Simulation summary

Within r2SCAN+rVV10 with HSE06 band edges, H vacancy in CH10AlFN2O6P2 in Cmcm (site 8f at 0 0.52 0.63) is found to have a PL band width W(300 K) for hole capture by the -1 state of 0.85 eV. Within r2SCAN with HSE06 band edges, the H interstitial (H_i) in Mg3WO6 in R-3 is found to have a PL band width W(300 K) for hole capture by the 0 state of 0.73 eV. Within DD-RSH-CAM, interstitial N in 2H-WS2 in P63/mmc is found to have a PL band width W(300 K) for hole capture by the -1 state of 0.18 eV. Within r2SCAN with HSE06 band edges, antisite S on the Zn sublattice (SZn) in ordered Cd0.5Zn0.5S in Pmc2_1 (remark: further charges may be stable) is found to have a PL band width W(300 K) for hole capture by the -2 state of 0.37 eV.